Formula & Symmetry & Functional & Remark & Formation energy from the elements [eV/atom] \\
\hline
ZrWN2 & No. 174 & DFT (LDA) & doubtful: it includes the strain energy of another functional's geometry & -1.60 \\
Ta2PtPd4 & No. 12 & DFT (PBEsol) & - & -0.53 \\